First-principles data

[ωB97M-V//r²SCAN+rVV10] amorphous SiO2 with 4.1 OH per nm², reaction [C2H2N3]* + Ru(tmm)(CO)3 → [C2H2N3]Ru(tmm)(CO)2* + CO (Ru(tmm)(CO)3 = tricarbonyl(trimethylenemethane)ruthenium) at a full inhibitor layer of 1,2,4-triazole (bound by triazole + OH* → C2H2N3* + H2O; 3.4 per nm²), less one molecule per cell,, 1.45 nm² cell (remark: not checked against measurements; from a constrained structure, not a true saddle; one patch of a glass that a learned potential made; the slab has a lower form): ΔE_TS (vs. separated reactants) = 1.36 eV, activation barrier relative to the adsorbed state = 2.06 eV